DFT results

The reaction ZnEt2 → C4H9Zn* + H* (by C-H scission; ZnEt2 = diethylzinc) on pristine Mo(110) (A = 1.12 nm² per cell) was studied in rev-vdW-DF2//r2SCAN+rVV10 (remark: r2SCAN+rVV10 missed its lab check on barriers), where its activation barrier relative to the adsorbed state equals 0.26 eV and its TS energy relative to separated reactants equals -1.42 eV.
Within r2SCAN+rVV10, a surface O atom (bonded to 2 Ga, and to Al of the adsorbate; 0.4 Å below the adsorbate-free surface's top heavy atom) beside intact adsorbed AlMe2Cl on clean amorphous InGaZnO4 surface (adsorption density 0.86 nm⁻²) (remark: one small patch, and a learned potential made the glass; at best metastable, as a reacted form is lower) is found to have a length of the shortest oxygen–gallium bond of 1.89 Å, a longest O-Ga bond distance of 1.90 Å and a substrate–adsorbate bond distance d(O–Al) of 1.82 Å.
Substitutional Mo (Mo_{Si}) in diamond cubic Si (No. 227) (charge -1, spin 1/2, about D2d symmetry, nucleus: Si with 4 Si at 2.35 to 2.36 Å, 4.51 Å from the atom with the most spin, mean of 8 alike) was studied in HSE06 hybrid DFT (remark: the isotropic part lacks core polarization), where its isotropic part of the ²⁹Si hyperfine tensor equals 1.51 MHz and its A_dip(²⁹Si) (A∥ = A_iso + 2A_dip) equals -0.18 MHz.
Within r2SCAN+rVV10, methoxo(methyl)bis(methylcyclopentadienyl)hafnium adsorbed on a full inhibitor layer of aniline (bound by aniline → C6H6N* + ½ H2; 1.9 per nm²), less one molecule per cell, on pristine Ru(0001) (A = 1.57 nm² per cell) (remark: not checked against measurements) is found to have a non-dissociative adsorption energy (negative if bound) of -1.75 eV.